Calculated properties

Bi$_{2}$GePd$_{8}$ (space group Immm) | DFT-r2SCAN | mean atoms-in-molecules (AIM) charge on Pd -0.21 e | mean atoms-in-molecules (AIM) charge on Ge 0.57 e | mean atoms-in-molecules (AIM) charge on Bi 0.57 e